r2SCAN+rVV10 run on monoclinic La4RhAsTe2 (P2/m) finished: V_zz(Rh) = 16.3 ×10²¹ V/m², EFG asymmetry (Rh) = 0.18, V_zz(As) = -4.31 ×10²¹ V/m², EFG asymmetry (As) = 0.39, As quadrupolar coupling constant C_Q (absolute value) = 32.4 MHz, highest zero-field quadrupole resonance frequency of the As nuclei = 16.6 MHz
r2SCAN+rVV10 run on rhombohedral Sb4Te2S (R-3m) finished: mean Bader atomic volume of antimony = 28.6 Å³, mean Bader atomic volume of tellurium = 37.0 Å³, mean Bader atomic volume of sulfur = 24.5 Å³
r2SCAN+U run on CuNiV4O12 (C2) finished: effective density of states in the valence band at 300 K = 6.2e+20 cm⁻³, ΔE to next VB (same spin) = 0.49 eV, separation of the valence-band edges of the two spin channels = 0.43 eV
r2SCAN run on Mg4Pd3Pt (R-3m) finished: interband contribution to ε_2 at 3 eV = 8.2, interband contribution to ε_2 at 5 eV = 4.2